crystal & symmetry & theory & result \\
\hline
Sc₂CSb & P6₃/mmc & r²SCAN & average Bader charge of Sc 1.65 e; average Bader charge of C -2.25 e; average Bader charge of Sb -1.04 e \\
Pb₃MnCl₈ & C222 & r2SCAN+U+rVV10 & electron band mass 0.48 m_0 \\
CaLaAl₃O₇ & P2₁ & r2SCAN with spin–orbit coupling & r2SCAN+SOC band gap 5.01 eV \\
KCrP₂SeS₆ & C2 & r2SCAN+rVV10 shifted to the HSE06 gap & photon energy at which the direct absorption coefficient reaches 1 μm⁻¹ 3.04 eV; calculated absorption threshold measured from the band-gap energy 0.00 eV; photon energy at which the direct absorption coefficient reaches 10 μm⁻¹ 3.42 eV; α_direct at λ = 589 nm 0.00 per μm; ideal solar cell efficiency for a 0.5 μm thick absorber with direct absorption only 3.9 % \\